First-principles data

Task: estimate the an optimally tuned hybrid (PBE-based, with a spin-orbit correction) result for Ca₂SnO₄ (Pbam).
Answer: computed energy difference ΔE_g between the smallest direct and fundamental band gaps using the optimally tuned (OT) hybrid 0.08 eV

Q: What does an optimally tuned hybrid (PBE-based, with a spin-orbit correction) give for Mg₂HgTe₃ (Cc)?
A: The computed energy difference ΔE_g between the smallest direct and fundamental band gaps using the optimally tuned (OT) hybrid is 0.00 eV.

Task: estimate the an optimally tuned hybrid (PBE-based, with a spin-orbit correction) result for LuAlO₃ (Pnma).
Answer: computed energy difference ΔE_g between the smallest direct and fundamental band gaps using the optimally tuned (OT) hybrid 0.00 eV

Task: estimate the an optimally tuned hybrid (PBE-based, with a spin-orbit correction) result for BeSnAsP (Cc).
Answer: computed energy difference ΔE_g between the smallest direct and fundamental band gaps using the optimally tuned (OT) hybrid 0.16 eV